Relaxed structures from a DFT study of the reaction SiH2Cl2 → SiH2Cl* + Cl* (dissociative adsorption) on bare Ni(111)

They can include metastable forms and reference structures, such as a clean host or a free molecule. Learned potentials proposed many of the starting structures, and made any amorphous part.

A slab (Cl2H2Ni64Si, net moment 49.2 μB), relaxed in r2SCAN+rVV10 with the first 32 atoms held:
69
Lattice="9.8011 0 0 -4.9006 8.488 0 0 0 25" pbc="T T F"
Ni 0 1.415 6
Ni 2.45 1.415 6
Ni 4.901 1.415 6
Ni 7.351 1.415 6
Ni -1.225 3.537 6
Ni 1.225 3.537 6
Ni 3.675 3.537 6
Ni 6.126 3.537 6
Ni -2.45 5.659 6
Ni 0 5.659 6
Ni 2.45 5.659 6
Ni 4.901 5.659 6
Ni -3.675 7.781 6
Ni -1.225 7.781 6
Ni 1.225 7.781 6
Ni 3.675 7.781 6
Ni 1.225 0.707 8.001
Ni 3.675 0.707 8.001
Ni 6.126 0.707 8.001
Ni 8.576 0.707 8.001
Ni 0 2.829 8.001
Ni 2.45 2.829 8.001
Ni 4.901 2.829 8.001
Ni 7.351 2.829 8.001
Ni -1.225 4.951 8.001
Ni 1.225 4.951 8.001
Ni 3.675 4.951 8.001
Ni 6.126 4.951 8.001
Ni -2.45 7.073 8.001
Ni 0 7.073 8.001
Ni 2.45 7.073 8.001
Ni 4.901 7.073 8.001
Ni -1.213 2.113 9.984
Ni 1.236 2.104 10.001
Ni 3.673 2.111 10
Ni 6.13 2.119 9.984
Ni 0.006 4.241 9.986
Ni 2.458 4.239 9.984
Ni -2.447 4.251 9.985
Ni 4.906 4.251 9.991
Ni -3.67 6.373 9.985
Ni -1.23 6.376 10.002
Ni 1.23 6.366 9.984
Ni 3.688 6.368 9.983
Ni -4.888 8.481 9.984
Ni -0.006 8.484 10.001
Ni 2.464 8.481 9.99
Ni 2.461 0.001 10.059
Ni 4.945 1.433 11.95
Ni -0.024 1.428 11.958
Ni 7.361 1.418 11.967
Ni -1.22 3.531 11.972
Ni 6.14 3.532 11.969
Ni 1.22 3.551 11.961
Ni 3.691 3.55 11.955
Ni -2.444 5.618 11.959
Ni 0.017 5.635 11.96
Ni 2.45 5.65 11.965
Ni 4.899 5.633 11.985
Ni 1.251 7.775 11.954
Ni 3.662 7.779 11.983
Ni 2.46 1.449 12.101
Ni -3.68 7.77 12.055
Ni -1.185 7.759 12.097
H 4.896 7.06 12.907
Si -2.697 8.348 13.919
Cl 2.512 1.946 14.479
Cl -0.743 7.551 14.475
H -3.453 7.916 15.116

A slab (Cl2H2Ni64Si, net moment 49.2 μB), relaxed in r2SCAN+rVV10 with the first 32 atoms held:
69
Lattice="9.8011 0 0 -4.9006 8.488 0 0 0 25" pbc="T T F"
Ni 0 1.415 6
Ni 2.45 1.415 6
Ni 4.901 1.415 6
Ni 7.351 1.415 6
Ni -1.225 3.537 6
Ni 1.225 3.537 6
Ni 3.675 3.537 6
Ni 6.126 3.537 6
Ni -2.45 5.659 6
Ni 0 5.659 6
Ni 2.45 5.659 6
Ni 4.901 5.659 6
Ni -3.675 7.781 6
Ni -1.225 7.781 6
Ni 1.225 7.781 6
Ni 3.675 7.781 6
Ni 1.225 0.707 8.001
Ni 3.675 0.707 8.001
Ni 6.126 0.707 8.001
Ni 8.576 0.707 8.001
Ni 0 2.829 8.001
Ni 2.45 2.829 8.001
Ni 4.901 2.829 8.001
Ni 7.351 2.829 8.001
Ni -1.225 4.951 8.001
Ni 1.225 4.951 8.001
Ni 3.675 4.951 8.001
Ni 6.126 4.951 8.001
Ni -2.45 7.073 8.001
Ni 0 7.073 8.001
Ni 2.45 7.073 8.001
Ni 4.901 7.073 8.001
Ni -1.213 2.113 9.984
Ni 1.236 2.104 10
Ni 3.673 2.111 10
Ni 6.129 2.119 9.983
Ni 0.006 4.241 9.986
Ni 2.458 4.239 9.984
Ni -2.447 4.251 9.984
Ni 4.905 4.251 9.991
Ni -3.671 6.373 9.985
Ni -1.23 6.376 10.002
Ni 1.23 6.366 9.984
Ni 3.688 6.368 9.983
Ni -4.887 8.48 9.984
Ni -0.006 8.484 10
Ni 2.464 8.48 9.991
Ni 2.46 0.001 10.059
Ni 4.944 1.432 11.95
Ni -0.023 1.428 11.958
Ni 7.36 1.418 11.967
Ni -1.221 3.531 11.971
Ni 3.691 3.55 11.957
Ni 6.14 3.531 11.968
Ni 1.22 3.551 11.961
Ni -2.444 5.619 11.959
Ni 0.017 5.635 11.96
Ni 2.449 5.65 11.966
Ni 4.899 5.633 11.984
Ni 1.251 7.775 11.954
Ni 3.661 7.779 11.982
Ni 2.459 1.449 12.097
Ni -3.681 7.769 12.055
Ni -1.185 7.759 12.095
H 4.896 7.06 12.909
Si -2.699 8.341 13.919
Cl 2.505 1.943 14.475
Cl -0.739 7.552 14.472
H -3.45 7.91 15.12

A slab (Cl2H2Ni64Si, net moment 49.3 μB), relaxed in r2SCAN+rVV10 with the first 32 atoms held:
69
Lattice="9.8011 0 0 -4.9006 8.488 0 0 0 25" pbc="T T F"
Ni 0 1.415 6
Ni 2.45 1.415 6
Ni 4.901 1.415 6
Ni 7.351 1.415 6
Ni -1.225 3.537 6
Ni 1.225 3.537 6
Ni 3.675 3.537 6
Ni 6.126 3.537 6
Ni -2.45 5.659 6
Ni 0 5.659 6
Ni 2.45 5.659 6
Ni 4.901 5.659 6
Ni -3.675 7.781 6
Ni -1.225 7.781 6
Ni 1.225 7.781 6
Ni 3.675 7.781 6
Ni 1.225 0.707 8.001
Ni 3.675 0.707 8.001
Ni 6.126 0.707 8.001
Ni 8.576 0.707 8.001
Ni 0 2.829 8.001
Ni 2.45 2.829 8.001
Ni 4.901 2.829 8.001
Ni 7.351 2.829 8.001
Ni -1.225 4.951 8.001
Ni 1.225 4.951 8.001
Ni 3.675 4.951 8.001
Ni 6.126 4.951 8.001
Ni -2.45 7.073 8.001
Ni 0 7.073 8.001
Ni 2.45 7.073 8.001
Ni 4.901 7.073 8.001
Ni 2.456 0.009 9.994
Ni 4.903 0.005 9.99
Ni -1.217 2.121 9.982
Ni 1.245 2.128 10.041
Ni 3.671 2.122 10.015
Ni 6.123 2.126 9.987
Ni 0.016 4.236 9.992
Ni 2.452 4.232 10.016
Ni 4.897 4.237 9.981
Ni 7.35 4.238 9.983
Ni -1.223 6.362 9.989
Ni 1.235 6.358 9.99
Ni 3.682 6.353 9.986
Ni 6.125 6.361 9.982
Ni -4.892 8.487 9.982
Ni 2.455 8.485 9.981
Ni -1.24 3.525 11.949
Ni -0.029 1.39 11.959
Ni 4.937 1.389 11.967
Ni 7.355 1.406 11.968
Ni 6.149 3.532 11.982
Ni -2.433 5.661 11.962
Ni -0.002 5.676 11.958
Ni 2.453 5.692 11.967
Ni 4.916 5.669 11.983
Ni -3.686 7.762 11.952
Ni -1.205 7.759 11.961
Ni 1.238 7.78 11.973
Ni 3.677 7.777 11.967
Ni 2.456 1.372 12.093
Ni 3.701 3.542 12.057
Ni 1.201 3.551 12.093
H 4.914 4.249 12.917
Si 2.727 2.99 13.929
Cl 2.447 0.905 14.488
Cl 0.763 3.768 14.476
H 3.472 3.44 15.126

A slab (Cl2H2Ni64Si, net moment 49.5 μB), relaxed in r2SCAN+rVV10 with the first 32 atoms held:
69
Lattice="9.8011 0 0 -4.9006 8.488 0 0 0 25" pbc="T T F"
Ni 0 1.415 6
Ni 2.45 1.415 6
Ni 4.901 1.415 6
Ni 7.351 1.415 6
Ni -1.225 3.537 6
Ni 1.225 3.537 6
Ni 3.675 3.537 6
Ni 6.126 3.537 6
Ni -2.45 5.659 6
Ni 0 5.659 6
Ni 2.45 5.659 6
Ni 4.901 5.659 6
Ni -3.675 7.781 6
Ni -1.225 7.781 6
Ni 1.225 7.781 6
Ni 3.675 7.781 6
Ni 1.225 0.707 8.001
Ni 3.675 0.707 8.001
Ni 6.126 0.707 8.001
Ni 8.576 0.707 8.001
Ni 0 2.829 8.001
Ni 2.45 2.829 8.001
Ni 4.901 2.829 8.001
Ni 7.351 2.829 8.001
Ni -1.225 4.951 8.001
Ni 1.225 4.951 8.001
Ni 3.675 4.951 8.001
Ni 6.126 4.951 8.001
Ni -2.45 7.073 8.001
Ni 0 7.073 8.001
Ni 2.45 7.073 8.001
Ni 4.901 7.073 8.001
Ni 0.006 0.001 9.989
Ni 2.461 0.001 9.994
Ni 7.348 0.004 10.028
Ni 1.232 2.107 9.99
Ni 3.657 2.107 10.001
Ni 6.136 2.11 9.995
Ni 8.584 2.101 10.032
Ni 0.004 4.24 9.985
Ni 2.454 4.239 9.986
Ni 4.908 4.235 9.98
Ni 7.353 4.237 9.983
Ni -3.667 6.386 10.016
Ni -1.218 6.379 9.992
Ni 1.229 6.372 9.997
Ni 3.68 6.372 9.989
Ni 0.008 8.481 9.993
Ni -0.014 1.429 11.997
Ni 2.487 1.439 12.027
Ni 4.888 1.442 11.951
Ni 3.689 3.547 11.966
Ni -1.218 3.555 11.965
Ni 1.233 3.566 11.955
Ni 6.129 3.559 11.963
Ni -2.438 5.645 11.974
Ni -0.004 5.625 11.969
Ni 2.474 5.631 11.972
Ni 4.909 5.639 11.976
Ni -3.661 7.731 12.017
Ni 3.689 7.737 11.953
Ni -1.199 7.76 11.967
Ni 7.369 1.439 12.096
Ni 1.241 7.709 12.069
H 1.331 7.447 13.613
Si 5.548 0.506 13.785
Cl 1.224 0.689 13.8
Cl 7.334 1.48 14.547
H 4.794 0.282 15.042

A slab (Cl2H2Ni64Si, net moment 49.3 μB), relaxed in r2SCAN+rVV10 with the first 32 atoms held:
69
Lattice="9.8011 0 0 -4.9006 8.488 0 0 0 25" pbc="T T F"
Ni 0 1.415 6
Ni 2.45 1.415 6
Ni 4.901 1.415 6
Ni 7.351 1.415 6
Ni -1.225 3.537 6
Ni 1.225 3.537 6
Ni 3.675 3.537 6
Ni 6.126 3.537 6
Ni -2.45 5.659 6
Ni 0 5.659 6
Ni 2.45 5.659 6
Ni 4.901 5.659 6
Ni -3.675 7.781 6
Ni -1.225 7.781 6
Ni 1.225 7.781 6
Ni 3.675 7.781 6
Ni 1.225 0.707 8.001
Ni 3.675 0.707 8.001
Ni 6.126 0.707 8.001
Ni 8.576 0.707 8.001
Ni 0 2.829 8.001
Ni 2.45 2.829 8.001
Ni 4.901 2.829 8.001
Ni 7.351 2.829 8.001
Ni -1.225 4.951 8.001
Ni 1.225 4.951 8.001
Ni 3.675 4.951 8.001
Ni 6.126 4.951 8.001
Ni -2.45 7.073 8.001
Ni 0 7.073 8.001
Ni 2.45 7.073 8.001
Ni 4.901 7.073 8.001
Ni 2.471 0.006 10.041
Ni 4.896 0 10.016
Ni 7.349 0.004 9.986
Ni 1.241 2.114 9.993
Ni 3.678 2.11 10.015
Ni 6.122 2.115 9.982
Ni 8.575 2.116 9.982
Ni 0.002 4.24 9.989
Ni 2.461 4.235 9.989
Ni 4.908 4.231 9.986
Ni 7.35 4.238 9.982
Ni -3.667 6.365 9.982
Ni -1.22 6.375 9.994
Ni 1.228 6.371 9.99
Ni 3.681 6.363 9.981
Ni -4.892 8.487 9.982
Ni -0.015 1.402 11.949
Ni 7.373 1.409 11.982
Ni -1.208 3.538 11.962
Ni 6.141 3.547 11.983
Ni 1.223 3.554 11.959
Ni 3.679 3.57 11.966
Ni -2.461 5.639 11.951
Ni 0.021 5.636 11.96
Ni 2.463 5.658 11.973
Ni 4.903 5.655 11.968
Ni -3.703 7.755 11.959
Ni 1.262 7.754 11.965
Ni 3.68 7.772 11.967
Ni 2.425 1.429 12.091
Ni 4.925 1.419 12.061
Ni -1.219 7.737 12.095
H 6.144 2.127 12.916
Si 3.957 0.866 13.933
Cl 1.998 1.649 14.479
Cl -1.235 7.269 14.487
H 4.708 1.307 15.129

A slab (Cl2H2Ni64Si, net moment 49.3 μB), relaxed in r2SCAN+rVV10 with the first 32 atoms held:
69
Lattice="9.8011 0 0 -4.9006 8.488 0 0 0 25" pbc="T T F"
Ni 0 1.415 6
Ni 2.45 1.415 6
Ni 4.901 1.415 6
Ni 7.351 1.415 6
Ni -1.225 3.537 6
Ni 1.225 3.537 6
Ni 3.675 3.537 6
Ni 6.126 3.537 6
Ni -2.45 5.659 6
Ni 0 5.659 6
Ni 2.45 5.659 6
Ni 4.901 5.659 6
Ni -3.675 7.781 6
Ni -1.225 7.781 6
Ni 1.225 7.781 6
Ni 3.675 7.781 6
Ni 1.225 0.707 8.001
Ni 3.675 0.707 8.001
Ni 6.126 0.707 8.001
Ni 8.576 0.707 8.001
Ni 0 2.829 8.001
Ni 2.45 2.829 8.001
Ni 4.901 2.829 8.001
Ni 7.351 2.829 8.001
Ni -1.225 4.951 8.001
Ni 1.225 4.951 8.001
Ni 3.675 4.951 8.001
Ni 6.126 4.951 8.001
Ni -2.45 7.073 8.001
Ni 0 7.073 8.001
Ni 2.45 7.073 8.001
Ni 4.901 7.073 8.001
Ni 2.456 0.009 9.994
Ni 4.903 0.005 9.989
Ni -1.216 2.121 9.982
Ni 1.246 2.128 10.041
Ni 3.671 2.121 10.016
Ni 6.123 2.126 9.986
Ni 0.016 4.236 9.992
Ni 2.453 4.232 10.015
Ni 4.897 4.237 9.982
Ni 7.35 4.238 9.982
Ni -1.223 6.362 9.989
Ni 1.236 6.357 9.99
Ni 3.683 6.353 9.987
Ni 6.125 6.36 9.982
Ni -4.892 8.487 9.981
Ni 2.456 8.485 9.981
Ni -1.241 3.524 11.949
Ni -0.027 1.387 11.959
Ni 4.937 1.389 11.965
Ni 7.356 1.405 11.966
Ni 6.148 3.531 11.982
Ni -2.434 5.662 11.961
Ni -0.002 5.677 11.96
Ni 2.454 5.692 11.967
Ni 4.915 5.669 11.984
Ni -3.685 7.762 11.951
Ni -1.205 7.76 11.96
Ni 1.238 7.78 11.973
Ni 3.678 7.776 11.968
Ni 2.458 1.371 12.095
Ni 1.199 3.55 12.092
Ni 3.7 3.542 12.06
H 4.919 4.244 12.917
Si 2.715 3.018 13.933
Cl 2.458 0.935 14.5
Cl 0.737 3.775 14.467
H 3.445 3.491 15.13

A slab (Cl2H2Ni64Si, net moment 48.6 μB), relaxed in r2SCAN+rVV10 with the first 32 atoms held:
69
Lattice="9.8011 0 0 -4.9006 8.488 0 0 0 25" pbc="T T F"
Ni 0 1.415 6
Ni 2.45 1.415 6
Ni 4.901 1.415 6
Ni 7.351 1.415 6
Ni -1.225 3.537 6
Ni 1.225 3.537 6
Ni 3.675 3.537 6
Ni 6.126 3.537 6
Ni -2.45 5.659 6
Ni 0 5.659 6
Ni 2.45 5.659 6
Ni 4.901 5.659 6
Ni -3.675 7.781 6
Ni -1.225 7.781 6
Ni 1.225 7.781 6
Ni 3.675 7.781 6
Ni 1.225 0.707 8.001
Ni 3.675 0.707 8.001
Ni 6.126 0.707 8.001
Ni 8.576 0.707 8.001
Ni 0 2.829 8.001
Ni 2.45 2.829 8.001
Ni 4.901 2.829 8.001
Ni 7.351 2.829 8.001
Ni -1.225 4.951 8.001
Ni 1.225 4.951 8.001
Ni 3.675 4.951 8.001
Ni 6.126 4.951 8.001
Ni -2.45 7.073 8.001
Ni 0 7.073 8.001
Ni 2.45 7.073 8.001
Ni 4.901 7.073 8.001
Ni 0.004 0.01 9.996
Ni 2.454 0.014 10.012
Ni 4.904 0.011 9.996
Ni -1.216 2.124 9.987
Ni 1.235 2.122 10.012
Ni 3.673 2.121 10.013
Ni 6.124 2.124 9.987
Ni -0.002 4.239 9.978
Ni 2.454 4.229 10.006
Ni 4.91 4.24 9.978
Ni 7.355 4.232 9.995
Ni -3.674 6.365 9.991
Ni -1.219 6.365 9.99
Ni 1.235 6.351 9.998
Ni 3.674 6.35 9.999
Ni 2.455 8.486 9.99
Ni -0.022 1.389 11.988
Ni 4.936 1.389 11.988
Ni 7.358 1.392 11.972
Ni -1.242 3.542 11.982
Ni 6.159 3.542 11.983
Ni 1.188 3.557 12.031
Ni 3.727 3.556 12.031
Ni -2.444 5.67 11.966
Ni -0.011 5.683 11.97
Ni 2.458 5.663 12.008
Ni 4.925 5.683 11.972
Ni -3.673 7.772 11.975
Ni -1.214 7.772 11.973
Ni 1.241 7.77 11.975
Ni 3.673 7.77 11.977
Ni 2.457 1.376 12.092
H -0.003 2.875 12.922
H 4.923 2.876 12.923
Si 2.457 3.622 13.771
Cl 2.46 1.651 14.622
Cl 2.46 4.821 15.434
